First-principles data

With r²SCAN, we obtain for Zn2MoO4 in C2/c (remark: doubtful) a conduction-band effective mass of 0.55 m₀.

Calculations on Pb3ZnS4 in P4/mmm, no. 123 with MS-B86bl yield a hole conductivity effective mass (directional harmonic mean) of 0.162 m₀.